Simulation summary

At the r2SCAN level, the (010) surface of ZrMoN2 (Pnma) (4.5 Å film) shows a workfunction of 3.7 eV. At the r2SCAN+rVV10+SOC level, the (10-11) surface of RhPt4 (R-3m) (9.5 Å film) shows a workfunction of 5.6 eV. At the PBEsol+SOC level, a (10-10) film of MgLaCu2 (thickness t ≈ 8 Å) shows a workfunction of 3.1 eV. According to PBEsol, TiNb2Si2(1 0 0) surface (#127) (10.0 Å slab) has a workfunction of 4.1 eV.